First-principles data

1. AlFeMn [I4mm, #107]: DFT (r2SCAN) unscreened Drude plasma frequency ħω_p 5.80 eV, minimum principal-axis bare plasma energy ħω_p,min 5.75 eV, lowest-energy plasmon 17.11 eV, negative of the ratio of the real to the imaginary part of the permittivity at 633 nm 0.13, solar energy absorption of an opaque layer 41 %, VLT (10 nm film) 30 %
2. AgCu8Mg3 [P3m1, #156]: DFT (r2SCAN) unscreened Drude plasma frequency ħω_p 6.36 eV, minimum principal-axis bare plasma energy ħω_p,min 6.17 eV, lowest-energy plasmon 10.06 eV, negative of the ratio of the real to the imaginary part of the permittivity at 633 nm 1.8, solar energy absorption of an opaque layer 18 %, VLT (10 nm film) 36 %
3. Bi2Sc4AsSe [P2/m, #10]: DFT (r2SCAN) unscreened Drude plasma frequency ħω_p 3.31 eV, minimum principal-axis bare plasma energy ħω_p,min 2.94 eV, lowest-energy plasmon 16.28 eV, solar energy absorption of an opaque layer 57 %, VLT (10 nm film) 32 %, hyperbolic window width 0.00 eV
4. AuTi3N [Cmcm, #63]: DFT (r2SCAN) unscreened Drude plasma frequency ħω_p 3.06 eV, minimum principal-axis bare plasma energy ħω_p,min 2.09 eV, lowest-energy plasmon 14.18 eV, negative of the ratio of the real to the imaginary part of the permittivity at 633 nm 0.04, solar energy absorption of an opaque layer 44 %, VLT (10 nm film) 23 %
5. Au11Mg [Cmmm, #65]: DFT (r2SCAN) unscreened Drude plasma frequency ħω_p 7.44 eV, minimum principal-axis bare plasma energy ħω_p,min 7.24 eV, negative of the ratio of the real to the imaginary part of the permittivity at 633 nm 4.0, solar energy absorption of an opaque layer 21 %, VLT (10 nm film) 58 %, hyperbolic window width 0.00 eV
6. Ni5CaSb3 [Cmcm, #63]: DFT (r2SCAN) unscreened Drude plasma frequency ħω_p 2.78 eV, minimum principal-axis bare plasma energy ħω_p,min 2.41 eV, lowest-energy plasmon 15.56 eV, negative of the ratio of the real to the imaginary part of the permittivity at 633 nm 0.42, solar energy absorption of an opaque layer 43 %, VLT (10 nm film) 37 %
7. Ni2TaTi3 [P4/mmm, #123]: DFT (r2SCAN) unscreened Drude plasma frequency ħω_p 3.73 eV, minimum principal-axis bare plasma energy ħω_p,min 3.08 eV, lowest-energy plasmon 17.06 eV, negative of the ratio of the real to the imaginary part of the permittivity at 633 nm 0.31, solar energy absorption of an opaque layer 38 %, VLT (10 nm film) 28 %
8. Pd2ScCa [P4/mmm, #123]: DFT (r2SCAN) unscreened Drude plasma frequency ħω_p 5.59 eV, minimum principal-axis bare plasma energy ħω_p,min 5.54 eV, lowest-energy plasmon 10.27 eV, negative of the ratio of the real to the imaginary part of the permittivity at 633 nm 1.1, solar energy absorption of an opaque layer 35 %, VLT (10 nm film) 50 %
9. Pd5YP [P4/mmm, #123]: DFT (r2SCAN) unscreened Drude plasma frequency ħω_p 3.30 eV, minimum principal-axis bare plasma energy ħω_p,min 3.22 eV, solar energy absorption of an opaque layer 45 %, VLT (10 nm film) 19 %, hyperbolic window width 0.00 eV, average interband dielectric loss factor ε″ over the 800–2500 nm band 22
10. Zr6PdAl [I4/mmm]: DFT (r2SCAN) unscreened Drude plasma frequency ħω_p 3.13 eV, minimum principal-axis bare plasma energy ħω_p,min 2.54 eV, lowest-energy plasmon 16.03 eV, negative of the ratio of the real to the imaginary part of the permittivity at 633 nm 0.25, solar energy absorption of an opaque layer 37 %, VLT (10 nm film) 23 %
11. In3Au2Sc3 [P-62m, #189]: DFT (r2SCAN) unscreened Drude plasma frequency ħω_p 4.02 eV, minimum principal-axis bare plasma energy ħω_p,min 2.98 eV, lowest-energy plasmon 12.62 eV, negative of the ratio of the real to the imaginary part of the permittivity at 633 nm 0.14, solar energy absorption of an opaque layer 39 %, VLT (10 nm film) 26 %
12. CuY4C2S [P-6m2, #187]: DFT (r2SCAN) unscreened Drude plasma frequency ħω_p 2.08 eV, minimum principal-axis bare plasma energy ħω_p,min 1.32 eV, lowest-energy plasmon 13.49 eV, solar energy absorption of an opaque layer 59 %, VLT (10 nm film) 24 %, hyperbolic window width 0.00 eV
13. In2Sc6CO [Fm-3m, #225]: DFT (r2SCAN) unscreened Drude plasma frequency ħω_p 2.88 eV, lowest-energy plasmon 0.61 eV, threshold photon energy ħω_ib for interband absorption 0.78 eV, transparency window width above the plasmon energy 0.17 eV, solar energy absorption of an opaque layer 53 %, VLT (10 nm film) 24 %
14. SnPdEr [Pnma, #62]: DFT (r2SCAN) unscreened Drude plasma frequency ħω_p 3.94 eV, minimum principal-axis bare plasma energy ħω_p,min 3.61 eV, lowest-energy plasmon 13.94 eV, solar energy absorption of an opaque layer 49 %, VLT (10 nm film) 36 %, hyperbolic window width 0.00 eV
15. AlPd15Hf4 [P4/mmm, #123]: DFT (r2SCAN) unscreened Drude plasma frequency ħω_p 2.58 eV, minimum principal-axis bare plasma energy ħω_p,min 2.13 eV, lowest-energy plasmon 9.64 eV, solar energy absorption of an opaque layer 45 %, VLT (10 nm film) 10 %, hyperbolic window width 0.00 eV
16. Rh5Ru4 [I4/mmm, #139]: DFT (r2SCAN) unscreened Drude plasma frequency ħω_p 6.25 eV, minimum principal-axis bare plasma energy ħω_p,min 6.05 eV, lowest-energy plasmon 9.60 eV, negative of the ratio of the real to the imaginary part of the permittivity at 633 nm 0.87, solar energy absorption of an opaque layer 18 %, VLT (10 nm film) 8 %